Computed values

rev-vdW-DF2//r²SCAN+rVV10 gives the reaction [C4H9S]* + ZrCp(NMe2)3 → NMe2* + [C4H9S]Zr(C5H5)(NMe2)2 (ZrCp(NMe2)3 = (cyclopentadienyl)tris(dimethylamido)zirconium) at a full inhibitor layer of butanethiol (bound by BuSH + OH* → C4H9S* + H2O; 3.3 per nm²) on amorphous HfO2 surface bearing 6.7 OH groups per nm² (supercell area of 1.19 nm²) (remark: not checked against measurements; one patch of a glass that a learned potential made) a ΔE_rxn (separated reactants → adsorbed products) of -0.34 eV and a reaction energy from the separated reactants to the separated products of 0.30 eV. optB88-vdW//r²SCAN+rVV10 predicts that the reaction F* + Hf(NMe2)4 → NMe2* + HfF(NMe2)3 (Hf(NMe2)4 = tetrakis(dimethylamido)hafnium) on TiN(111) with F adsorbed at full coverage in the would-be N positions of the next layer (supercell area of 0.93 nm²) (remark: not checked against measurements; the product isn't quite the equation's) has a reaction energy from the separated reactants to the separated products of 0.50 eV. r²SCAN+rVV10 gives the reaction C4H9S* → C4H8 + SH* at a full inhibitor layer of butanethiol (bound by BuSH → C4H9S* + H*; 3.6 per nm²) on bare CoSi2(111) slab with a Si-Co-Si top trilayer (supercell area of 1.10 nm²) (remark: this method missed its lab check on layers' densities and losses) a reaction energy with products adsorbed of 0.28 eV, an E_rxn, separated final state of 1.40 eV and an E_des of the gaseous product of 1.12 eV. r²SCAN+rVV10 predicts that the reaction Ru(tmm)(CO)3 → C7H5O3Ru* + H* (by C-H scission, and then H2O leaves to the gas; Ru(tmm)(CO)3 = tricarbonyl(trimethylenemethane)ruthenium) at a full inhibitor layer of 3-hexyne (bound by hexyne + H* → C6H11*; 2.8 per nm²), less one molecule per cell, on model of the native oxide film on cobalt, wurtzite CoO(0001) with bridging OH at a surface density of 5.7 nm⁻² (supercell area of 1.40 nm²) (remark: not checked against measurements) has a ΔE_rxn (separated reactants → adsorbed products) of 0.04 eV and a reaction energy from the separated reactants to the separated products of 0.87 eV. rev-vdW-DF2//r²SCAN+rVV10 gives the reaction MoO2(acac)2 → MoO2(acac)* + acac* (MoO2(acac)2 = bis(acetylacetonato)dioxomolybdenum) on hydroxylated monoclinic ZrO2 (-111) surface with a bridging OH density of 4.5 nm⁻² (supercell area of 1.33 nm²) (remark: not checked against measurements; other bonds change too) a reaction energy with the products still adsorbed and the surface annealed, referenced to the separated reactants of -2.64 eV. optB88-vdW//r²SCAN+rVV10 gives the reaction C5H7N2* + H2O → IMe + OH* at a full inhibitor layer of 1,3-dimethylimidazol-2-ylidene (bound by IMe → C5H7N2* + ½ H2; 3.4 per nm²) on pristine W(110) (supercell area of 1.48 nm²) (remark: r2SCAN+rVV10 missed its lab check on layers' densities and losses) a reaction energy including product desorption, relative to the separated reactants, with the surface annealed of 0.73 eV. ωB97M-V//r²SCAN+rVV10 predicts that the reaction acetone → acetone* (bound by its C and its O, with one of the surface's OH pulled off it and onto the C in the product's settled form) on amorphous Al2O3 with 7.2 OH per nm² (1.11 nm² cell) (remark: not checked against measurements; one patch of a glass that a learned potential made; the slab has a lower form) has a reaction energy with the products still adsorbed and the surface annealed, referenced to the separated reactants of -0.83 eV. HSE06-D3(BJ)//r²SCAN+rVV10 predicts that the reaction Hf(NEtMe)4 → Hf(NEtMe)3* + NEtMe* (opening one of the surface's Si-Si bonds; Hf(NEtMe)4 = tetrakis(ethylmethylamido)hafnium) on 2×1-reconstructed Si(100) with both atoms of each dimer terminated by one Cl apiece (supercell area of 1.18 nm²) (remark: not checked against measurements) has a ΔE_rxn (separated reactants → adsorbed products) of 1.33 eV. rev-vdW-DF2//r²SCAN+rVV10 predicts that the reaction MoO2Br* + H2 → MoHO2* + HBr on NH2/NH3-terminated AlN(0001) (75%/25% of top-layer Al sites) after N-H* + MoO2Br2 → N-MoO2Br* + HBr (supercell area of 1.00 nm²) (remark: not checked against measurements; the adsorbed by-product has given its proton to another atom; the polar slab has an unscreened field; the precursor's own reaction is doubtful) has a ΔE_rxn (separated reactants → adsorbed products) of 1.05 eV and an E_des of the gaseous product of 0.39 eV. r²SCAN+rVV10 gives the reaction Ru(tmm)(CO)3 → Ru(CO)3* + tmm* (Ru(tmm)(CO)3 = tricarbonyl(trimethylenemethane)ruthenium) on bare Cu(110) (1.08 nm² cell) (remark: not checked against measurements) a reaction energy with the products still adsorbed and the surface annealed, referenced to the separated reactants of -3.29 eV. r²SCAN+rVV10 predicts that the reaction Mo(MeCp)(CO)(NO)* + H2 → MoH(CO)(NO)* + MeCpH on amorphous MoO3 with 4.1 OH per nm² (a model of molybdenum's native oxide), carrying the product of Mo(MeCp)(CO)2(NO) → Mo(MeCp)(CO)(NO)* + CO (supercell area of 1.46 nm²) (remark: not checked against measurements; its electronic state is in doubt; one patch of a glass that a learned potential made; the precursor's own reaction is doubtful) has a reaction energy from the separated reactants to the separated products of 1.68 eV and an E_des of the gaseous product of 1.19 eV. r²SCAN+rVV10 gives the reaction Ru(acac)(CO)2* + H2 → RuH(CO)2* + Hacac on amorphous Ta2O5 with 4.7 OH per nm², carrying the product of O-H* + Ru(acac)2(CO)2 → O-Ru(acac)(CO)2* + Hacac (1.27 nm² cell) (remark: not checked against measurements; one patch of a glass that a learned potential made; the precursor's own reaction is doubtful; the reference surface relaxed to a lower form; the slab has a lower form) a ΔE_rxn (separated reactants → adsorbed products) of 0.23 eV, a reaction energy from the separated reactants to the separated products of 1.01 eV and an E_des of the gaseous product of 0.78 eV. optB88-vdW//r²SCAN+rVV10 gives the reaction Mo(PhEt)(PhEt·H)* + H2 → MoH(PhEt)(PhEt·H)* + H* (with that H on an atom that held the fragment, and then MoC16H22 leaves to the gas) on amorphous SiO2 with 4.1 OH per nm² after the reaction O-H* + Mo(PhEt)2 → O-Mo(PhEt)(PhEt·H)* (supercell area of 1.45 nm²) (remark: not checked against measurements; one patch of a glass that a learned potential made; the precursor's own reaction is doubtful; the slab has a lower form) a ΔE_rxn (separated reactants → adsorbed products) of 0.01 eV, a reaction energy from the separated reactants to the separated products of 1.66 eV and an E_des of the gaseous product of 1.65 eV. rev-vdW-DF2//r²SCAN+rVV10 gives the reaction MoF6 → MoF5* + F* (with one of the surface's O pulled off it and onto the Mo) on amorphous InGaZnO4 surface bearing 6.9 OH groups per nm² (supercell area of 1.16 nm²) (remark: not checked against measurements; one patch of a glass that a learned potential made; other bonds change too; the slab has a lower form) a ΔE_rxn (separated reactants → adsorbed products) of -1.87 eV. rev-vdW-DF2//r²SCAN+rVV10 gives the reaction O-H* + Mo(PhEt)2 → O-Mo(PhEt)(PhEt·H)* (Mo(PhEt)2 = bis(ethylbenzene)molybdenum) on a-WO3 surface (4.1 OH nm⁻²) representing the native oxide of tungsten (supercell area of 1.46 nm²) (remark: not checked against measurements; one patch of a glass that a learned potential made; the path runs on past a lower product) a ΔE_rxn (separated reactants → adsorbed products) of -0.90 eV. rev-vdW-DF2//r²SCAN+rVV10 gives the reaction RuO4 → RuO4* (between the inhibitors) at a full inhibitor layer of 1-hexyne (bound by BuCCH → C6H9* + ½ H2; 6.3 per nm²), less one molecule per cell, on pristine Ru(0001) (supercell area of 1.57 nm²) (remark: not checked against measurements) a ΔE_rxn (separated reactants → adsorbed products) of -1.65 eV. rev-vdW-DF2//r²SCAN+rVV10 gives the reaction [C4H9S]* + AlCl3 → Cl* + [C4H9S]AlCl2* at a full inhibitor layer of butanethiol (bound by BuSH → C4H9S* + ½ H2; 5.9 per nm²), less one molecule per cell, on bare Mo(110) (1.54 nm² cell) (remark: not checked against measurements; other bonds change too) a ΔE_rxn (separated reactants → adsorbed products) of -1.91 eV. RPBE//r²SCAN+rVV10 gives the reaction Hf(NEtMe)4 → Hf(NEtMe)3* + NEtMe* (with further changes of bonds; Hf(NEtMe)4 = tetrakis(ethylmethylamido)hafnium) on adsorbate-free (010) face of NiSi (Miller indices referred to the Pnma cell with b shortest) (supercell area of 2.26 nm²) (remark: not checked against measurements; other bonds change too; the slab has a lower form) a reaction energy with the products still adsorbed and the surface annealed, referenced to the separated reactants of 1.60 eV. rev-vdW-DF2//r²SCAN+rVV10 gives the reaction Ru(dmbd)(CO)3 → C9H9O3Ru* + H* (by C-H scission; Ru(dmbd)(CO)3 = tricarbonyl(2,3-dimethylbutadiene)ruthenium) on pristine NiAl(110) (supercell area of 0.92 nm²) (remark: not checked against measurements; other bonds change too) a ΔE_rxn (separated reactants → adsorbed products) of -0.85 eV. r²SCAN+rVV10 predicts that the reaction PH2(tBu) → PH(tBu)* + H* (PH2(tBu) = (tert-butyl)phosphine) on 2×1-reconstructed Ge(100) with both atoms of each dimer terminated by one H apiece (supercell area of 1.28 nm²) (remark: not checked against measurements) has a ΔE_rxn (separated reactants → adsorbed products) of -0.37 eV. optB88-vdW//r²SCAN+rVV10 predicts that the reaction Hf(NMe2)4 → C8H23HfN4* + H* (by C-H scission; Hf(NMe2)4 = tetrakis(dimethylamido)hafnium) on bare RuO2(110) (1.18 nm² cell) (remark: not checked against measurements; its electronic state is in doubt; r2SCAN+rVV10's magnetism here may be an artefact) has a ΔE_rxn (separated reactants → adsorbed products) of -4.68 eV. optB88-vdW//r²SCAN+rVV10 gives the reaction N-H* + Ru(dmpd)2 → N-Ru(dmpd)* + Hdmpd (Ru(dmpd)2 = bis(2,4-dimethylpentadienyl)ruthenium) on amorphous Si3N4 with 4.3 NH2 and 4.3 NH per nm² (1.16 nm² cell) (remark: not checked against measurements; its edge-sharing tetrahedra may be unusually reactive; one patch of a glass that a learned potential made; the slab has a lower form) a reaction energy including product desorption, relative to the separated reactants, with the surface annealed of 0.50 eV. rev-vdW-DF2//r²SCAN+rVV10 gives the reaction O-H* + HfCl4 → O-HfCl3* + HCl at a full inhibitor layer of bis(dimethylamino)dimethylsilane (bound by SiMe2(NMe2)2 + H* → SiC4H12N* + C2H7N; 1.4 per nm²), less one molecule per cell, on Cu2O(100) model of the Cu native oxide, with 5.6 bridging OH sites per nm² (supercell area of 1.43 nm²) (remark: not checked against measurements) a reaction energy from the separated reactants to the separated products of -0.76 eV. optB88-vdW//r²SCAN+rVV10 predicts that the reaction RuCp2 → Ru(C5H5)* + C5H5* (RuCp2 = bis(cyclopentadienyl)ruthenium) on pristine Ir(111) (supercell area of 1.02 nm²) (remark: not checked against measurements) has a ΔE_rxn (separated reactants → adsorbed products) of -2.58 eV. r²SCAN+rVV10 predicts that the reaction Ru(acac)2(CO)2 → Ru(acac)(CO)2* + acac* (Ru(acac)2(CO)2 = bis(acetylacetonato)dicarbonylruthenium) on amorphous TiO2 surface bearing 4.1 OH groups per nm² (supercell area of 1.46 nm²) (remark: not checked against measurements; one patch of a glass that a learned potential made) has a reaction energy with the products still adsorbed and the surface annealed, referenced to the separated reactants of -1.07 eV.